Simulation summary

Formula; Symmetry; Theory; Lowest optical phonon at the zone centre (negative if imaginary) [cm⁻¹]
Hf₃ZrS₈; P-3m1; PET-OMat-S+D3(BJ) (machine-learned potential); 58.84
alpha-AgGaO2; R-3m; PET-OMAD-S (machine-learned potential); 79.57